crystal  space group  system  method  remark  energy of formation [eV]
InCu$_{3}$O$_{2}$  #72  neutral Cu monovacancy (site 1 of 2), 36-atom supercell, elemental reference states  PET-MAD-S 1.6 (machine-learned potential)  -  0.10
Zn2STe  Cm  neutral H interstitial, 36-atom cell, from the pure elements  BEEF-vdW  doubtful: it includes the strain energy of another functional's geometry  1.87
SnGe$_{5}$Si$_{2}$  #25  neutral Sn monovacancy, 32-atom supercell, elemental reference states  LAK  doubtful: it includes the strain energy of another functional's geometry  2.64
MgZn$_{5}$O$_{6}$  #12  neutral Mg-on-Zn antisite (site 3 of 3), 36-atom supercell, elemental reference states  DFT (r2SCAN)  -  -2.90
CdSnAs$_{2}$  #115  neutral Sn monovacancy, 32-atom supercell, elemental reference states  r²SCAN+D3(BJ)  doubtful  3.25
NbRuRhPt  #47  neutral Ru monovacancy, 32-atom supercell, elemental reference states  r²SCAN+SOC  doubtful: it includes the strain energy of another functional's geometry  1.85
Sn$_{3}$PS$_{4}$F$_{3}$  #146  neutral S monovacancy (site 2 of 2), 33-atom supercell, elemental reference states  DFT (r2SCAN)  doubtful: it includes the strain energy of another functional's geometry  0.72
BaVSnF6  P1  neutral F vacancy (site 5 of 6), 27-atom cell, from the pure elements  DFT (r2SCAN)  doubtful: it includes the strain energy of another functional's geometry  5.42
Na$_{2}$AgSbCl$_{6}$  #146  neutral Sb monovacancy, 40-atom supercell, elemental reference states  optB88-vdW  doubtful: it includes the strain energy of another functional's geometry  3.74
ZrTiSe2Te2  -  neutral Ti-on-Te antisite in a sheet, 36-atom cell, from the pure elements  DFT (r2SCAN)  -  2.34
IrRh$_{4}$Al$_{5}$  #123  neutral Al monovacancy (site 2 of 3), 40-atom supercell, elemental reference states  DFT (LDA)  doubtful: it includes the strain energy of another functional's geometry  2.71
Ti10VSb5  C2  neutral Ti vacancy (15-fold site), 32-atom cell, from the pure elements  hybrid DFT (HSE06)  doubtful: it includes the strain energy of another functional's geometry  2.15
NaBeAs  #194  neutral As monovacancy, 54-atom supercell, elemental reference states  hybrid DFT (HSE06)  doubtful: it includes the strain energy of another functional's geometry  5.10
CdZn$_{7}$S$_{6}$Se$_{2}$  #1  neutral S monovacancy (site 1 of 6), 32-atom supercell, elemental reference states  r²SCAN+D3(BJ)-ATM  doubtful: it includes the strain energy of another functional's geometry  3.61
MnCo$_{2}$Al  #123  neutral Co monovacancy, 32-atom supercell, elemental reference states  DFT (PBEsol)  -  1.83
K$_{2}$LiAlH$_{6}$  #225  neutral K monovacancy, 40-atom supercell, elemental reference states  mBEEF  doubtful: the cell isn't fully relaxed  3.41
LaNiSb$_{2}$  #129  neutral Sb-on-Ni antisite, 32-atom supercell, elemental reference states  DFT (r2SCAN)  -  2.25
RbHgTlCl$_{6}$  #149  neutral Tl self-interstitial, 27-atom supercell, elemental reference states  hybrid DFT (HSE06)  doubtful: it includes the strain energy of another functional's geometry  0.07
Zr$_{2}$Ta$_{3}$WC$_{6}$  #164  neutral Zr monovacancy, 36-atom supercell, elemental reference states  DFT (r2SCAN)  -  5.76
Ga$_{2}$B$_{3}$N$_{5}$  #8  neutral Ga monovacancy (site 2 of 2), 30-atom supercell, elemental reference states  hybrid DFT (HSE06)  -  5.29
Pt$_{7}$PdGe$_{2}$Si$_{6}$  #6  neutral Pt self-interstitial, 32-atom supercell, elemental reference states  hybrid DFT (HSE06)  doubtful: it includes the strain energy of another functional's geometry  0.88
CaZn$_{4}$Si$_{3}$  #123  neutral Ca monovacancy, 32-atom supercell, elemental reference states  r²SCAN+rVV10  -  2.66
Cd$_{4}$HfSnO$_{8}$  #10  neutral O monovacancy (next to 4 Cd and 1 Sn), 28-atom supercell, elemental reference states  hybrid DFT (HSE06)  doubtful: it includes the strain energy of another functional's geometry  3.67
Y$_{3}$PtGa$_{3}$Sn$_{2}$  #157  neutral C interstitial, 27-atom supercell, elemental reference states  DFT (PBEsol)  -  1.60